With transition-state theory on ωB97M-V//r2SCAN+rVV10, we obtain for the reaction triazole* → triazole at a full inhibitor layer of 1,2,4-triazole (bound by triazole + OH* → C2H2N3* + H2O; 2.7 per nm²) on amorphous Al2O3 surface with an OH density of 7.2 nm⁻² (1.11 nm² cell) (remark: r2SCAN+rVV10 missed its lab check on layers' densities and losses; one patch of a glass that a learned potential made; the slab has a lower form) an Arrhenius desorption energy E_des of the gaseous product, T = 250 °C of 1.25 eV and a decadic logarithm of the rate constant for release of the gaseous product from the surface in s⁻¹ at 250 °C of 5.8. Calculations on the reaction O-H* + RuCp2 → O-Ru(C5H5)* + CpH (RuCp2 = bis(cyclopentadienyl)ruthenium) on amorphous HfO2 surface with an OH density of 6.7 nm⁻² (1.19 nm² cell, gas at 10 Pa) with transition-state theory on optB88-vdW//r2SCAN+rVV10 (remark: not checked against measurements; one patch of a glass that a learned potential made) yield an Arrhenius desorption energy E_des of the gaseous product, T = 250 °C of 1.18 eV and a decadic logarithm of the rate constant for release of the gaseous product from the surface in s⁻¹ at 250 °C of 6.7. With transition-state theory on optB88-vdW//r2SCAN+rVV10, we obtain for the reaction [C2H3O2]* + MoCl5 → Cl* + [C2H3O2]MoCl4 at a full inhibitor layer of acetic acid (bound by AcOH + OH* → C2H3O2* + H2O; 3.4 per nm²) on amorphous SiO2 surface with an OH density of 4.1 nm⁻² (1.45 nm² cell, gas at 10 Pa) (remark: not checked against measurements; one patch of a glass that a learned potential made; the slab has a lower form; with estimated vibrations) an Arrhenius desorption energy E_des of the gaseous product, T = 400 °C of 1.06 eV and a decadic logarithm of the rate constant for release of the gaseous product from the surface in s⁻¹ at 400 °C of 10.5. Calculations on the reaction Ru(tmm)(CO)3 → C7H5O3Ru* + H* (by C-H scission, and then H2O leaves to the gas, taking the surface's OH with it; Ru(tmm)(CO)3 = tricarbonyl(trimethylenemethane)ruthenium) on wurtzite CoO(0001) with 5.7 bridging OH per nm² (a model of cobalt's native oxide) (1.40 nm² cell, gas at 10 Pa) with transition-state theory on rev-vdW-DF2//r2SCAN+rVV10 (remark: not checked against measurements; this method nearly closes the oxide's gap; with estimated vibrations) yield an Arrhenius desorption energy E_des of the gaseous product, T = 250 °C of 1.05 eV and a decadic logarithm of the rate constant for release of the gaseous product from the surface in s⁻¹ at 250 °C of 6.6. Calculations on the reaction Ru(dmbd)(CO)3 → Ru(dmbd)(CO)2* + CO (Ru(dmbd)(CO)3 = tricarbonyl(2,3-dimethylbutadiene)ruthenium) on amorphous TiO2 surface with an OH density of 4.1 nm⁻² (1.46 nm² cell, gas at 10 Pa) with transition-state theory on optB88-vdW//r2SCAN+rVV10 (remark: not checked against measurements; one patch of a glass that a learned potential made; with estimated vibrations) yield an Arrhenius desorption energy E_des of the gaseous product, T = 250 °C of 0.29 eV and a decadic logarithm of the rate constant for release of the gaseous product from the surface in s⁻¹ at 250 °C of 10.6. With transition-state theory on optB88-vdW//r2SCAN+rVV10, we obtain for the reaction C6H4N3* + H2 → benzotriazole + H* at a full inhibitor layer of benzotriazole (bound by benzotriazole → C6H4N3* + ½ H2; 4.7 per nm²) on bare Cu(111) surface (1.48 nm² cell, gas at 10 Pa) (remark: r2SCAN+rVV10 missed its lab check on layers' densities and losses; other bonds change too) an Arrhenius desorption energy E_des of the gaseous product, T = 250 °C of 1.32 eV and a decadic logarithm of the rate constant for release of the gaseous product from the surface in s⁻¹ at 250 °C of 5.6. Calculations on the reaction O-H* + Ru(EtCp)2 → O-Ru(EtCp)* + EtCpH (Ru(EtCp)2 = bis(ethylcyclopentadienyl)ruthenium) on β-phase Si3N4(0001) covered by 6.0 OH and 6.0 NH per nm² (1.50 nm² cell, gas at 10 Pa) with transition-state theory on optB88-vdW//r2SCAN+rVV10 (remark: not checked against measurements; the slab has a lower form) yield an Arrhenius desorption energy E_des of the gaseous product, T = 250 °C of 1.25 eV and a decadic logarithm of the rate constant for release of the gaseous product from the surface in s⁻¹ at 250 °C of 7.6. With transition-state theory on HSE06-D3(BJ)//r2SCAN+rVV10, we obtain for the reaction C5H7O2* + H2 → Hacac + H* at a full inhibitor layer of acetylacetone (enol) (bound by Hacac + OH* → C5H7O2* + H2O; 2.8 per nm²) on Cu2O(100) with 5.6×10¹⁴ cm⁻² bridging OH (copper native oxide model) (1.43 nm² cell, gas at 10 Pa) (remark: r2SCAN+rVV10 missed its lab check on layers' densities and losses) an Arrhenius desorption energy E_des of the gaseous product, T = 250 °C of 0.52 eV and a decadic logarithm of the rate constant for release of the gaseous product from the surface in s⁻¹ at 250 °C of 12.6. With transition-state theory on rev-vdW-DF2//r2SCAN+rVV10, we obtain for the reaction Si-H* + HfCl4 → Si-Cl* + HfHCl3 on silicon (100) surface, 2×1 dimer reconstruction, with one hydrogen atom on each dimer atom (1.18 nm² cell, gas at 10 Pa) (remark: not checked against measurements) an Arrhenius desorption energy E_des of the gaseous product, T = 250 °C of 0.48 eV and a decadic logarithm of the rate constant for release of the gaseous product from the surface in s⁻¹ at 250 °C of 12.8. With transition-state theory on optB88-vdW//r2SCAN+rVV10, we obtain for the reaction O-H* + MoOCl4 → O-MoOCl3* + HCl on amorphous Si2N2O slab bearing NH2 (1.7 nm⁻²), OH (3.4 nm⁻²) and NH (3.4 nm⁻²) (1.18 nm² cell, gas at 10 Pa) (remark: not checked against measurements; its edge-sharing tetrahedra may be unusually reactive; one patch of a glass that a learned potential made; the adsorbed by-product has given its proton to another atom; the slab has a lower form) an Arrhenius desorption energy E_des of the gaseous product, T = 250 °C of 0.49 eV and a decadic logarithm of the rate constant for release of the gaseous product from the surface in s⁻¹ at 250 °C of 11.9. Calculations on the reaction OH* + BuPO3H2 → O2P(OH)Bu* + H2O (BuPO3H2 = butylphosphonic acid) on hydroxylated ZrO2(-111) in the monoclinic phase, with 4.5 bridging OH/nm² (1.33 nm² cell, gas at 10 Pa) with transition-state theory on rev-vdW-DF2//r2SCAN+rVV10 (remark: not checked against measurements; an upper limit; with estimated vibrations) yield an Arrhenius desorption energy E_des of the gaseous product, T = 250 °C of 1.21 eV and a decadic logarithm of the rate constant for release of the gaseous product from the surface in s⁻¹ at 250 °C of 4.7. With transition-state theory on rev-vdW-DF2//r2SCAN+rVV10, we obtain for the reaction Mo(cht)(CO)3 → Mo(cht)(CO)2* + CO (Mo(cht)(CO)3 = tricarbonyl(cycloheptatriene)molybdenum) on TiN(111) + 1 ML O (next-layer N sites) + 1/3 ML H (on O) (0.93 nm² cell, gas at 10 Pa) (remark: not checked against measurements) an Arrhenius desorption energy E_des of the gaseous product, T = 250 °C of 0.19 eV and a decadic logarithm of the rate constant for release of the gaseous product from the surface in s⁻¹ at 250 °C of 12.7. With transition-state theory on rev-vdW-DF2//r2SCAN+rVV10, we obtain for the reaction AcOH* → AcOH at a full inhibitor layer of acetic acid (bound by AcOH + OH* → C2H3O2* + H2O; 3.9 per nm²) on amorphous Ta2O5 surface with an OH density of 4.7 nm⁻² (1.27 nm² cell) (remark: r2SCAN+rVV10 missed its lab check on layers' densities and losses; one patch of a glass that a learned potential made; the slab has a lower form; with estimated vibrations) an Arrhenius desorption energy E_des of the gaseous product, T = 250 °C of 0.35 eV and a decadic logarithm of the rate constant for release of the gaseous product from the surface in s⁻¹ at 250 °C of 12.9.